Computed values

Formula	Space group	Method	Calculated direct band gap [eV]
LuThO3Cl	No. 129	optB86b-vdW	2.77
La2BiO4Br	P4mm	HSE	3.17